Simulation summary

r2SCAN meta-GGA run on Na2Sn2S3 in Cm finished: density = 3.46 g/cm³, energy above competing phases = -3 meV/atom, cohesive energy = 3.39 eV/atom
r2SCAN+rVV10 run on GaHf3N2 in P63/mmc finished: density = 12.54 g/cm³, energy above competing phases = 54 meV/atom, cohesive energy = 6.94 eV/atom, states at Fermi level = 0.36 per eV per atom
r2SCAN+rVV10 run on Be2HgP2 in P-3m1 finished: density = 6.07 g/cm³, energy above competing phases = 252 meV/atom, cohesive energy = 3.15 eV/atom, states at Fermi level = 0.20 per eV per atom
r2SCAN+rVV10 run on Hf5AuBi2 in Cmcm finished: density = 14.29 g/cm³, energy above competing phases = 92 meV/atom, cohesive energy = 5.56 eV/atom, states at Fermi level = 0.45 per eV per atom
r2SCAN+rVV10 run on Si2OS3 in P-31m finished: density = 2.22 g/cm³, energy above competing phases = 47 meV/atom, cohesive energy = 4.90 eV/atom
r2SCAN+rVV10 run on KCuSiTe3 in P213 finished: density = 4.35 g/cm³, energy above competing phases = 129 meV/atom, cohesive energy = 3.22 eV/atom
r2SCAN meta-GGA run on CaCoAl4As2 in R-3m finished: density = 3.94 g/cm³, energy above competing phases = 27 meV/atom, cohesive energy = 4.05 eV/atom, states at Fermi level = 0.13 per eV per atom
r2SCAN meta-GGA run on V2MoSe in P4/nmm finished: density = 7.09 g/cm³, energy above competing phases = 228 meV/atom, cohesive energy = 4.74 eV/atom, states at Fermi level = 0.71 per eV per atom
r2SCAN meta-GGA run on Zr3AlC2 MAX phase in P63/mmc finished: density = 5.61 g/cm³, energy above competing phases = 18 meV/atom, cohesive energy = 6.84 eV/atom, states at Fermi level = 0.26 per eV per atom; vs experiment: density = 5.77 g/cm³ (theoretical density from lattice parameters)
r2SCAN meta-GGA run on La6Ni6P16S in R3m finished: density = 5.37 g/cm³, energy above competing phases = 71 meV/atom, cohesive energy = 4.77 eV/atom, states at Fermi level = 0.13 per eV per atom
r2SCAN meta-GGA run on Ga2AlP3 in I-4m2 finished: density = 3.52 g/cm³, energy above competing phases = 3 meV/atom, cohesive energy = 3.83 eV/atom
r2SCAN meta-GGA run on Cs5SnP3 in C2/m finished: density = 3.81 g/cm³, energy above competing phases = 97 meV/atom, cohesive energy = 2.26 eV/atom